Crystal; Case; Method; Remark; Result
reaction Ru(EtCp)(dmpd)* + H* → Ru(dmpd)* + EtCpH* on Ru(10-15); EtCpH: 1-ethylcyclopentadiene, dmpd: 2,4-dimethylpentadienyl; r2SCAN+rVV10//rev-vdW-DF2; this method puts whole depositions too far uphill; ΔrE for separately adsorbed species -1.52 eV
the reaction MoO(CH3)Cl2* → Mo(CH3)Cl2* + O* on Mo(110); -; r2SCAN+rVV10//rev-vdW-DF2; "this method puts whole depositions too far uphill; a bond is so stretched that an adsorbate may be little more than its pieces"; ΔrE for separately adsorbed species -0.48 eV
clean Cu(111) surface; "reaction HfCl4 → HfCl3* + Cl* at a full inhibitor layer of butanethiol (bound by BuSH → C4H9S* + ½ H2; 6.1 per nm²), 1.48 nm² surface unit cell"; optB88-vdW//r2SCAN+rVV10; "not checked against measurements; a product has no bond to the surface, and might desorb; includes a rearrangement of the surface; the inhibitors move aside, over an unknown barrier"; energy of the adsorbed products relative to the separated reactants 0.09 eV
a-SiO2 with an OH site density of 4.1 sites/nm²; "reaction MeSH → SMe* + H* (by S-H scission, opening one of the surface's Si-O bonds; MeSH = methanethiol), 1.45 nm² surface unit cell"; ωB97M-V//r2SCAN+rVV10; "not checked against measurements; one patch of a glass that a learned potential made; the slab has a lower form"; energy of the adsorbed products relative to the separated reactants 0.14 eV
the reaction N2O* → N2* + O* on Ni(111); -; r2SCAN+rVV10//rev-vdW-DF2; not checked against measurements; ΔrE for separately adsorbed species -2.68 eV
elementary step *CH3CH → *CH2CH + *H on the Ni/Si-terminated (010) facet of NiSi in the cell setting with b < a < c; -; RPBE//rev-vdW-DF2; not checked against measurements; ΔrE for separately adsorbed species 0.33 eV
BHCl* dissociation to BCl* + H* at the (211) surface of rhodium; -; RPBE//rev-vdW-DF2; not checked against measurements; ΔrE for separately adsorbed species -0.50 eV
amorphous Si3N4; reaction Si-N + H2 → Si-H + H-N of one molecule with one Si-N bond, at one 1.75 Å bond picked as typical, with the attacked Si bonded to 4 N, and the leaving N to 3 Si at angles of 113° and 123° to the bond; r2SCAN on r2SCAN+rVV10 geometries; "the same calculation in r2SCAN+rVV10 missed its lab check on reaction energies; a learned potential made the glass; the attacked bond doesn't fully break"; ΔrE relative to the infinitely separated molecule and glass, negative if exoergic 1.22 eV
the reaction Al(C2H5)2* → Al(C2H5)* + C2H5* on Al-terminated θ-CuAl2(001); -; rev-vdW-DF2; this method puts whole depositions too far uphill; ΔrE for separately adsorbed species -0.19 eV
a-HfO2 with an OH site density of 6.7 sites/nm²; reaction SiMe3(NEt2) → SiMe3* + NEt2* (SiMe3(NEt2) = (diethylamino)trimethylsilane), 1.19 nm² surface unit cell; r2SCAN+rVV10; "not checked against measurements; a product has no bond to the surface, and might desorb; one patch of a glass that a learned potential made"; energy of the adsorbed products relative to the separated reactants -0.62 eV
reaction Ir(CH2CHCCH2)(Cp)* → Ir(Cp)* + CH2CHCCH2* on Ir(111); -; rev-vdW-DF2; this method puts whole depositions too far uphill; ΔrE for separately adsorbed species -0.27 eV
reaction AlH(acac)* → Al(acac)* + H* on Al/Ir-terminated IrAl(110); acac: acetylacetonate; r2SCAN+rVV10//rev-vdW-DF2; "this method puts whole depositions too far uphill; a bond is so stretched that an adsorbate may be little more than its pieces"; ΔrE for separately adsorbed species 0.00 eV